r2SCAN ΔSCF on r2SCAN+rVV10 geometries predicts that a surface Hf atom (bonded to 6 O, and to O of the adsorbate; 1.9 Å below the adsorbate-free surface's top heavy atom) beside intact adsorbed HCOOH on hydroxylated m-HfO₂(1̄11) surface with terminal OH, bridging OH and H₂O coverages of 2.3, 2.3 and 2.3 nm⁻² (coverage 0.76 per nm²) (remark: its lab check passed, but had no case like this; at best metastable, as a reacted form is lower; less sure for a transition metal in a compound) has a Hf 4f7/2 BE shift from the substrate signal of 0.32 eV, a ΔBE_initial(Hf 4f7/2) vs. substrate peak of 0.18 eV and a final-state (screening) contribution to the Hf 4f7/2 binding energy shift from the substrate line of 0.14 eV.